Task: estimate the MGGAC result for CaMgAg5 (I-4m2) (remark: doubtful).
Answer: electronic density of states near the Fermi level (within about 0.2 eV) 0.380 states/eV per atom

Task: estimate the HSE06 result for FeCo4Ni4 (I4/mmm, #139).
Answer: electronic density of states near the Fermi level (within about 0.2 eV) 0.245 states/eV per atom, spin polarisation near the Fermi level -19.72 % and largest local spin magnetic moment μ_spin 3.333 μB

Task: estimate the rev-vdW-DF2 result for a (001)-oriented surface of LaPd4Sn2 (P4_2/mnm, #136) (10.6 Å film).
Answer: electronic density of states near the Fermi level (within about 0.2 eV) 0.784 states/eV per atom

Task: estimate the HSE06 result for Ti4Mo (P2_1/m, #11).
Answer: electronic density of states near the Fermi level (within about 0.2 eV) 0.703 states/eV per atom